Computed values

At the DFT (r2SCAN) level, the (100) facet of Ir8Ni in I4/mmm, No. 139 (film 8.1 angstroms in thickness) shows a γ_surf of 3.1 J/m2.

At the SOGGA level, Cu4Al2InGaO8 in C2/m shows a me* of 0.56 m_0.

At the DFT (r2SCAN) level, La2PtAs2 in P63/mmc shows an a-axis length of 4.376 Å, a lattice parameter c of 15.35 Å, a density ρ of 8.127 g/cm3, an average nearest-neighbor distance of 2.875 Å and a shortest interatomic distance of 2.526 Å.

At the DFT (PBEsol) level, the (100) surface of Ga4P3Sb in I-42m (8.4 Å film) (remark: doubtful: the cells may differ in a second way, such as a distortion that only some of them made, so their differences needn't come from the stated change) shows a γ_surf of 1.0 J/m2.

According to TM, the (110) facet of Rb2LiAlH6 in Fm-3m, No. 225 (film 8.4 angstroms in thickness) has an E_vac − E_VBM of 4.4 eV.

According to hybrid DFT (HSE06), CdSn3Se4 in P4/mmm, No. 123 has a density of electronic states g(E) within roughly 0.4 eV on either side of the Fermi level of 0.060 states/eV per atom.

According to hybrid DFT (HSE06), a neutral oxygen vacancy (V_O) in Ti9In3O2 in P-3m1, No. 164 (28-atom simulation cell) has a density of electronic states g(E) within roughly 0.4 eV on either side of the Fermi level of 0.632 states/eV per atom.

According to HSE12s, the (010) facet of PdCo3SiGe3 in Cm, No. 8 (film 3.6 angstroms in thickness) has a density of electronic states g(E) within roughly 0.2 eV on either side of the Fermi level of 0.207 states/eV per atom.

At the rev-vdW-DF2 level, Ta4NbW11 in P-4m2, No. 115 (remark: doubtful: it includes the strain energy of another functional's geometry) shows a formation energy per atom of -0.1 eV per atom.

At the PET-OMAD-S (machine-learned potential) level, PtZnIn in F-43m shows a shear modulus (VRH average) of 17.92 GPa, a Hill-averaged Young's modulus of 50.81 GPa, an elastic modulus C11 of 126.7 GPa, an elastic modulus C12 of 90.27 GPa, an elastic modulus C44 of 17.73 GPa and a polycrystalline Poisson's ratio ν (Hill average) of 0.417.

According to HISS, the (10-11) surface of IrPt3Ni3 in R-3 (11.0 Å film) has a density of electronic states g(E) within roughly 0.2 eV on either side of the Fermi level of 0.250 states/eV per atom, a spin polarisation near the Fermi level of -9.94 % and a largest local magnetic moment (spin contribution) of 1.399 μB.

According to optB88-vdW, neutral tungsten on the vanadium site (W_V) (site 2 of 6) in V14WMo in Cmmm, No. 65 (32-atom simulation cell) has a density of electronic states g(E) within roughly 0.4 eV on either side of the Fermi level of 1.426 states/eV per atom.

At the DFT (r2SCAN) level, a thin film exposing the (101) face of Mg4GaSn (~11 Å thick ({111} of the parent cubic lattice), outermost Mg replaced by Al) shows a vacuum work function of 4.0 eV.

At the DFT (PBEsol) level, neutral nickel on the phosphorus site (Ni_P) in Ni2PO5 in Fddd, No. 70 (32-atom simulation cell) shows an average outward displacement of the defect's nearest neighbors of 0.202 Å and a maximum host-atom displacement Δr_max of 0.271 Å.

According to DFT (PBEsol), the neutral palladium self-interstitial (Pd_i) in Ba6RhPd2Au in R3, No. 146 (vs. pure elements, 30 atoms/cell) has an E_form of -0.5 eV.

At the N12 level, Hf2S in P-3m1, No. 164 shows a volume per atom of 18 A^3/atom.